Calculated properties

Within HSE06+D3(BJ), (V_O + H) near the interface of monolayer MoS2 with an overlying amorphous SiO2 film (a-SiO2 side of interface 1, d = 1.8 Å) (remark: one site in one model; includes a wider rearrangement of the stack; the passivant doesn't stay bonded at the defect; not checked against measurements) is found to have an Eb(H) at constant q = +2 (vs. free H atom, Eb > 0 means bound) of 0.77 eV.
Within HSE06 ΔSCF on r2SCAN+rVV10 geometries, a surface Ga atom (bonded to 3 As, and to O of the adsorbate; 0.6 Å below the adsorbate-free surface's top heavy atom) beside intact adsorbed iPrOH on clean (110) surface of In0.5Ga0.5As (adsorption density 0.69 nm⁻²) (remark: its lab check passed, but had no case like this; the alloy is an ordered stand-in; its calibration, in a metal, may not carry over) is found to have an EB(Ga 2p3/2) (adsorbate-free surface E_vac = 0, calibrated to one experimental line) of 1121.94 eV.
Within transition-state theory on HSE06-D3(BJ)//r2SCAN+rVV10, the reaction P(SiH3)3(g) + Cl* → P(SiH3)2* + SiH3Cl(g) (exchange with a surface group; the two bonds swap partners) at a surface Si atom on Cl-covered Si(001)-2×1 (2.36 nm² cell) (remark: not checked against measurements) is found to have a log_10 r for barrier crossing from the gas phase (r in s⁻¹ per unoccupied site, p = 1 Torr, T = 400 °C) of -7.6, a log_10 r for barrier crossing from the gas phase (r in s⁻¹ per unoccupied site, p = 1 Torr, T = 600 °C) of -6.1, a log_10 r for barrier crossing from the gas phase (r in s⁻¹ per unoccupied site, p = 1 Torr, T = 800 °C) of -5.1, a log_10 r for barrier crossing from the gas phase (r in s⁻¹ per unoccupied site, p = 1 Torr, T = 1000 °C) of -4.4, a common logarithm of the rate coefficient in s⁻¹ for reaction from the adsorbed state at T = 400 °C of 0.5 and a common logarithm of the rate coefficient in s⁻¹ for reaction from the adsorbed state at T = 600 °C of 2.5.
Within PBEsol on r2SCAN geometries, an O vacancy (4.5 Å into the monoclinic HfO2(001) from the electrode's outer plane; nearest its centre are Hf at 2.0 Å, Hf at 2.1 Å and Hf at 2.1 Å) in a stack of monoclinic HfO2(001) between TiN(111) electrodes (remark: atoms' shifts narrowly missed their lab check; one small model of the interface) is found to have an initial-state Hf 4f XPS shift produced by the defect at a single atomic site 2.0 Å from its center of 0.04 eV, a change in Hf 4f binding energy on introducing the defect (initial-state model, single atom, lower in value of 2 kinds of site 2.1 Å from the defect centre) of -0.21 eV, an initial-state Hf 4f core-electron binding energy shift (ΔCEBE) induced by the defect on one atom lying 2.1 Å from its centre, the higher in value of 2 classes at that radius of -0.02 eV, an initial-state O 1s XPS shift produced by the defect at a single atomic site 2.4 Å from its center of 0.24 eV, an initial-state O 1s XPS shift produced by the defect at a single atomic site 2.5 Å from its center of 0.15 eV and a defect-induced initial-state O 1s binding-energy shift averaged over 2 atoms 2.8 Å from the defect center of 0.08 eV.
Al(C2H5)2Cl* on Al/Ru-terminated RuAl(110) was studied in detailed balance with unit sticking on RPBE//rev-vdW-DF2 (remark: the same calculation in rev-vdW-DF2 missed its lab check on binding energies; some starts fell apart, so it may be short-lived), where its log10 k_des (s⁻¹) at 200 °C equals 11.2, its log10 k_des (s⁻¹) at 300 °C equals 12.5 and its log10 k_des (s⁻¹) at 400 °C equals 13.5.
Within HSE06, the fluorine–silicon complex (F_O–Si_Hf) in zircon-type HfSiO4 (charge +2, spin 1/2, about C1 symmetry, nucleus: O with 1 Si at 1.57 Å and 1 Hf at 2.06 Å, 2.55 Å from the atom with the most spin) is found to have a ¹⁷O A_iso of -14.6 MHz, an electron–nuclear dipolar coupling constant T for ¹⁷O (A∥ = A_iso + 2T) of -15.8 MHz, an electric quadrupole interaction constant eQV_zz/h of O-17 of -3.12 MHz, a quadrupolar asymmetry parameter ηQ of 0.88, a Voronoi spin population of the atom of 0.091 electrons and a PAW-sphere s spin population of the atom of 0.003 electrons.
adsorbed CF4 on Ir(100) was studied in r2SCAN+rVV10//rev-vdW-DF2 (remark: the same calculation in rev-vdW-DF2 missed its lab check), where its adsorbate binding energy (negative = attractive) equals -0.24 eV and its ΔE_form with HF, CH4 and H2 gases as the energy reference equals 2.29 eV.
Within harmonic transition-state theory on r2SCAN+rVV10//rev-vdW-DF2, WO2Cl2(ads) → WO2Cl(ads) + Cl(ads) on WSi2(112) (tetragonal, Si termination, O precoverage 12.1 nm⁻²) (slab cell with a surface area of 1.24 nm²) (remark: the same calculation in rev-vdW-DF2 missed its lab check on clean surfaces' barriers; the surface itself rearranges; the layer rearranges into a higher form than its reference, and a lower one may exist; an adsorbed state may be short-lived; it may split as it lands; the saddle has no imaginary mode on a rigid slab; may include a further rebuilding of the surface; may be too fast, as any rise to the separated fragments isn't counted) is found to have a log10 of the rate constant of the forward reaction in s⁻¹ at 200 °C of -1.4, a log10 of the rate constant of the forward reaction in s⁻¹ at 300 °C of 1.0 and a log10 of the rate constant of the forward reaction in s⁻¹ at 400 °C of 2.6.
Within HSE06 on r2SCAN geometries, an O atom (bonded to 1 In and 2 Ga; to 3 Ga without the defect; 3.59 Å from the defect) at interstitial H (charge -1; as H on metal; nearest metals Ga at 1.5 Å, Ga at 2.4 Å, Ga at 2.8 Å, Ga at 3.1 Å and Ga at 3.3 Å) in non-crystalline In–Ga–Zn oxide with [In]:[Ga]:[Zn] = 2:3:1 (remark: such values missed their lab check; a learned potential made the glass; usually not the lowest form at this charge; includes a lasting rearrangement of the glass) is found to have a C_Q(¹⁷O) of 6.21 MHz.
Within transition-state theory with Eckart tunneling on ωB97M-V//ωB97X-D3(BJ), the gas-phase oxidative addition Ir(acac)(cod) + CH4 → IrH(acac)(CH3)(cod) (acac: acetylacetonate, cod: 1,5-cyclooctadiene) (remark: this method missed its lab check on rates; may be far slower at low pressure) is found to have a log10 P_rxn (per collision, T = 100 °C, high-pressure limit) of -21.7, a log10 P_rxn (per collision, T = 200 °C, high-pressure limit) of -18.0, a log10 P_rxn (per collision, T = 300 °C, high-pressure limit) of -15.5 and a log10 P_rxn (per collision, T = 400 °C, high-pressure limit) of -13.7.
Platinum substituting for aluminum (Pt_Al) in wurtzite AlN (charge -2, spin 1/2, about C1 symmetry, nucleus: N with 4 Al at 1.88 to 1.91 Å, 3.21 Å from the atom with the most spin) was studied in r2SCAN on HSE06 geometries, where its Voronoi spin population of the atom equals 0.024 electrons.
Within DD-r2SCAN, the aluminum–silicon complex (Al_Hf–Si_Hf) in polar orthorhombic HfO2 in Pca2_1, no. 29 (lowest-energy structure taken separately for each charge) (remark: not checked against measurements) is found to have a ΔV_rel (q = -3, EF = EV) of 9.1 Å3, a relaxation volume of the defect with charge -3, electron chemical potential at the CBM of 3.7 Å3, a rate of change of the formation energy with equibiaxial tensile strain in (001), charge -3, Fermi level at the top of the valence band of -289 meV/% and a strain sensitivity of the charged-state formation energy at the VBM, q = -3, uniaxial tensile stress along [100], signed per unit tensile strain of -15 meV/%.